HfRu3N4 (space group C2/m, #12) was studied in DFT-r2SCAN, where its N(E) within ~0.2 eV of EF equals 0.593 states/eV per atom. Within DFT-r2SCAN, FeIr2Rh (space group I-4m2) is found to have a N(E) within ~0.2 eV of EF of 0.704 states/eV per atom, a mean magnitude of the group velocity on the Fermi surface of 3.998 10⁵ m/s, a spin polarization near the Fermi level of 6.51 % and a maximum atom-resolved spin moment of 3.260 μB. Within PET-OMat-S (machine-learned potential), Li3LaSb2 (space group P-3m1, #164) is found to have a cell volume per atom of 23.2 Å^3/atom. YFeIrSi2 (space group I-4m2, #119) (+1% biaxial strain in the (001) plane) was studied in DFT-HSE06, where its N(E) within ~0.2 eV of EF equals 0.281 states/eV per atom, its total energy per atom referenced to zero strain equals 3.458 meV/atom and its half-trace of the in-plane stress tensor (compression negative) equals 3.519 GPa. C4H3N3 (space group Pc) (+3% uniaxial strain along [001]) was studied in HSE06+D3, where its me* equals 2.74 mₑ. SrCaCu4O4 (space group I-4m2, #119) (+2.25% shear strain between [100] and [001]) was studied in DFT-HSE06 (remark: doubtful: the cells may differ in a second way, such as a distortion that only some of them made, so their differences needn't come from the stated change), where its calculated energy band gap equals 2.97 eV. Within DFT-r2SCAN, lutetium monogermanide (space group Cmcm, #63) (on the lattice of YGe) is found to have a transverse elastic wave velocity in the polycrystal of 2.196 km/s and a θD from the mean sound velocity of 255.3 K. Rb2UBr6 (space group Fm-3m, #225) (+4.5% biaxial strain in the (001) plane) was studied in PBEsol+U, where its maximum atom-resolved spin moment equals 2.099 μB. Experimentally, BaTiO3 (P4mm) has a formation enthalpy of -1653 kJ/mol (298 K). Within RPA@r²SCAN, cubic barium metatitanate (space group Pm-3m, #221) is found to have a ΔEf of -3.36 eV/atom. Ti2FeCo2 (space group Immm, #71) was studied in SevenNet-l3i5 (machine-learned potential), where its cell volume per atom equals 13.6 Å^3/atom. NbNi2Al8 (space group Immm, #71) was studied in DFT-HSE06, where its N(E) within ~0.4 eV of EF equals 0.245 states/eV per atom. Cu2SnS2Te (space group Imm2, #44) was studied in DFT-PBEsol, where its bulk modulus B equals 68 GPa. Within DFT-PBEsol, HfRh (space group P4/mmm) (on the lattice of NbRh) is found to have an average nearest-neighbor distance of 2.768 Å and a ⟨d⟩ from the Hf site to its 12 NNs of 2.788 Å. Within r²SCAN+D3(BJ), silicon(IV) selenide (space group P-3m1, #164) (-3% uniaxial strain along [11-20]) is found to have a calculated minimum direct band gap of 1.467 eV. Within rev-vdW-DF2, ordered MoS0.5Te1.5 (space group Pm, #6) is found to have a calculated energy band gap of 0.00 eV. CdI2-type hafnium(IV) telluride (+1.6% uniaxial strain along [11-20]) was studied in OFR2, where its N(E) within ~0.2 eV of EF equals 0.186 states/eV per atom and its mean magnitude of the group velocity on the Fermi surface equals 3.461 10⁵ m/s.